formula	case	theory	remark	d_Cl-Sn [Å]	r(Cl_ads–Si_surf) [Å]	perpendicular height above the outermost heavy atom of the adsorbate-free substrate [Å]
clean Si-Co-Si trilayer-terminated CoSi2(111)	Cl atom (in Cl2Sn; bonded to Sn, and to Si of the surface; one of 2 alike) of reacted SnCl4 (split into Cl2Sn (on Co and Si) and 2 × Cl (on Co and Si)), coverage 0.91 × 10¹⁴ cm⁻²	r2SCAN+rVV10	other products may be lower	2.77	2.22	2.1